Calculated properties

According to MS0, a substitutional Si impurity at the C site (Si_{C}) in Hf2CN [No. 160] (substitution level 1/7) (remark: doubtful: it includes the strain energy of another functional's geometry) has an energy of substitution of 2.27 eV.
At the DFT (r2SCAN) level, a substitutional Pt impurity at the Ni site (Pt_{Ni}) in monoclinic nickel tungstate (substitution level 1/4) (remark: doubtful: it includes the strain energy of another functional's geometry) shows an energy of substitution of 3.79 eV.
At the DFT (PBEsol) level, a substitutional Co impurity at the Zn site (Co_{Zn}) in ZnMn6GeN2 [No. 123] (substitution level 1/4) shows an energy of substitution of 0.95 eV.
According to PET-MAD-S 1.6 (machine-learned potential), a substitutional Pb impurity at the Sb site (Pb_{Sb}) in CuSbSnS4 [No. 74] (substitution level 1/4) has an energy of substitution of -0.35 eV.
According to DFT (r2SCAN), a substitutional Li impurity at the Al site (Li_{Al}) in rhombohedral perovskite AlBiO3 (substitution level 1/8) has an energy of substitution of 6.08 eV.
According to rev-vdW-DF2, a substitutional P impurity at the N site (P_{N}) (next to 5 Sc and 1 Ti) in TiSc2N3 [No. 139] (substitution level 1/15) (remark: doubtful: it includes the strain energy of another functional's geometry) has an energy of substitution of 4.00 eV.
According to optB86b-vdW, a substitutional Sn impurity at the Ga site (Sn_{Ga}) in Ga2CuZr6 [No. 157] (substitution level 1/12) (remark: doubtful: it includes the strain energy of another functional's geometry) has an energy of substitution of -0.15 eV.
According to optB86b-vdW, a substitutional Bi impurity at the Pb site (Bi_{Pb}) (site 2 of 3) in Pb6STe5 [No. 164] (substitution level 1/24) (remark: doubtful: it includes the strain energy of another functional's geometry) has an energy of substitution of 0.77 eV.
At the DFT (PBEsol) level, a substitutional Fe impurity at the Cr site (Fe_{Cr}) in cubic Laves phase Cr2Nb (substitution level 1/16) shows an energy of substitution of -0.09 eV.
According to r2SCAN+SOC, a substitutional Sn impurity at the Si site (Sn_{Si}) in ordered BeSiP1.5As0.5 [No. 5] (substitution level 1/16) (remark: doubtful: it includes the strain energy of another functional's geometry) has an energy of substitution of 0.79 eV.
According to DFT (PBEsol), a substitutional I impurity at the Te site (I_{Te}) (site 1 of 3) in ordered HgSe0.5Te0.5 [No. 156] (substitution level 1/9) has an energy of substitution of -0.25 eV.
According to PET-OMat-S (machine-learned potential), Sn substituting for Bi in BaPd4Bi2 [P42/mnm] (1 in 8) has an energy of substitution of -0.49 eV.
At the r2SCAN-L level, a substitutional Bi impurity at the Ti site (Bi_{Ti}) in r-Al2Ti (substitution level 1/8) (remark: doubtful: it includes the strain energy of another functional's geometry) shows an energy of substitution of 3.90 eV.
According to hybrid DFT (HSE06), a substitutional Zr impurity at the Fe site (Zr_{Fe}) in L12 FeNi3 (substitution level 1/8) (remark: doubtful: it includes the strain energy of another functional's geometry) has an energy of substitution of -0.01 eV.
At the r2SCAN+D3(BJ)-ATM level, As substituting for O (site 1 of 2) in ramsdellite TiO2 [Pnma] (1 in 16) shows an energy of substitution of 7.20 eV.
At the r2SCAN+SOC level, a substitutional Pb impurity at the Ge site (Pb_{Ge}) (site 1 of 2) in Ba4Ge2O [No. 11] (substitution level 1/8) (remark: doubtful: it includes the strain energy of another functional's geometry) shows an energy of substitution of -0.27 eV.